DFT results

Cd4Se3Te [P4/mmm], Bi substituting for Te, 1 in 4 | DFT (PBEsol) (remark: doubtful) | substitution energy E_sub 1.19 eV
Cd2AsP3 [C2, monoclinic], Cd-site Ag, site fraction 1/8 | DFT (PBEsol) | substitution energy E_sub 0.91 eV
copper chromium selenide CuCr2Se4 [I4_1/amd, tetragonal], Cu-site Zn, site fraction 1/4 | DFT (PBEsol) | substitution energy E_sub -0.55 eV
Sn2Cd2AsP3 [C2, monoclinic], Cd-site Al, site fraction 1/8 | DFT (PBE) (remark: doubtful) | substitution energy E_sub -0.19 eV
TiIrO4 [Cmmm], Rh substituting for Ir, 1 in 4 | DFT (PBEsol) | substitution energy E_sub -0.22 eV
SnHfSi2O8 [I-4m2, tetragonal], Si-site Al (site 2 of 2), site fraction 1/6 | DFT (PBEsol) | substitution energy E_sub 2.48 eV
HfTa2C3 [I4/mmm], Mn substituting for Hf, 1 in 5 | DFT (PBEsol) | substitution energy E_sub 3.40 eV
MoVSTe3 [P3m1, trigonal], Te-site I (site 2 of 3), site fraction 1/12 | SevenNet-0 (machine-learned potential) (remark: doubtful: it includes the strain energy of another functional's geometry) | substitution energy E_sub 0.08 eV
hafnium zirconium nitride Hf3Zr4N7 [P-1, triclinic], N-site C (next to 6 Zr), site fraction 1/14 | SevenNet-l3i5 (machine-learned potential) | substitution energy E_sub 1.24 eV
Pt2SSe2Te [P3m1], As substituting for S, 1 in 4 | PET-OMat-S (machine-learned potential) (remark: doubtful: it includes the strain energy of another functional's geometry) | substitution energy E_sub -0.08 eV
yttrium scandium indium nitride YScInN3 [Imm2, orthorhombic], In-site Ti, site fraction 1/9 | r2SCAN+rVV10 | substitution energy E_sub -3.08 eV
3R-copper indium oxide, O-site Cl, site fraction 1/14 | DFT (PBE) (remark: doubtful: it includes the strain energy of another functional's geometry) | substitution energy E_sub 2.17 eV
Al2In4As5Sb [P1, triclinic], Al-site Sn (site 1 of 2), site fraction 1/4 | DFT (PBEsol) (remark: doubtful) | substitution energy E_sub 0.92 eV
Sc2AlN3 [Cmc21], Pb substituting for Al, 1 in 6 | DFT (PBEsol) | substitution energy E_sub 6.04 eV
Na4SeSO8 [F222, orthorhombic], O-site N (4-fold site), site fraction 1/16 | r2SCAN+D3(BJ)-ATM (remark: doubtful: it includes the strain energy of another functional's geometry) | substitution energy E_sub 4.81 eV
zirconium oxide Zr3O [R-3c, rhombohedral], O-site P, site fraction 1/8 | MACE-MPA-0 (machine-learned potential) | substitution energy E_sub 3.94 eV
gallium aluminum oxide GaAlO3 [R3c, rhombohedral], Ga-site Ge, site fraction 1/8 | PBE+D3 (remark: doubtful: it includes the strain energy of another functional's geometry) | substitution energy E_sub 2.54 eV
Si6C5Ge [P1, triclinic], Ge-site Sb, site fraction 1/4 | MACE-MPA-0 (machine-learned potential) | substitution energy E_sub 1.58 eV
titanium cobalt silicide TiCoSi [P31m, trigonal], Si-site As (next to 3 Co and 6 Ti), site fraction 1/9 | SevenNet-l3i5 (machine-learned potential) | substitution energy E_sub 0.04 eV
Janus SnSSe [P3m1, trigonal], S-site P, site fraction 1/9 | PBE+D3(BJ) | substitution energy E_sub 1.81 eV
tungsten molybdenum nitride WMoN2 [P6_3/mmc, hexagonal], W-site Zr, site fraction 1/8 | PET-OMat-S (machine-learned potential) | substitution energy E_sub -2.59 eV
lithium niobium bismuth oxide Li2NbBiO6 [R3, rhombohedral], Bi-site Zr, site fraction 1/4 | MACE-MPA-0 (machine-learned potential) | substitution energy E_sub -6.77 eV
body-centered cubic molybdenum, substitutional Ru, site fraction 1/32 | DFT (PBE) | substitution energy E_sub 0.56 eV
RbNaH2O2 [Pm], N substituting for O (6-fold site), 1 in 12 | PBE+D3(BJ) (remark: doubtful: it includes the strain energy of another functional's geometry) | substitution energy E_sub 4.82 eV
Co4GeSi3 [R3, rhombohedral], Co-site Al (next to 6 Co, 1 Ge and 6 Si), site fraction 1/16 | DFT (PBE) (remark: doubtful: it includes the strain energy of another functional's geometry) | substitution energy E_sub 2.03 eV
W2GeSi3 [P2/m, monoclinic], Ge-site Sb, site fraction 1/4 | LAK (remark: doubtful: it includes the strain energy of another functional's geometry) | substitution energy E_sub 1.96 eV
HgZn5S3Se3 [P3m1], Mg substituting for Zn (site 1 of 5), 1 in 15 | PET-MAD-S 1.6+D3(BJ) (machine-learned potential) | substitution energy E_sub -1.08 eV
GeSi3C4 [P3m1, trigonal], C-site B (site 4 of 4), site fraction 1/16 | LAK (remark: doubtful: it includes the strain energy of another functional's geometry) | substitution energy E_sub 2.30 eV
cadmium tin phosphide [R3m, rhombohedral], Sn-site Bi, site fraction 1/7 | DFT-LDA (remark: doubtful: it includes the strain energy of another functional's geometry) | substitution energy E_sub 0.98 eV
Al2PAs [R3m, rhombohedral], As-site Bi, site fraction 1/13 | DFT (PBE) (remark: doubtful: it includes the strain energy of another functional's geometry) | substitution energy E_sub 1.73 eV
CuPt-ordered InGaP2 [R3m], C substituting for P (next to 3 Ga and 1 In), under +1.5% of biaxial strain in the (0001) plane ({111} on the underlying cubic axes), 1 in 14 | DFT (PBE) | substitution energy E_sub 3.54 eV
gallium aluminum arsenide Ga2AlAs3 [I-4m2, tetragonal], Ga-site Zn, site fraction 1/10 | SevenNet-l3i5 (machine-learned potential) | substitution energy E_sub 0.23 eV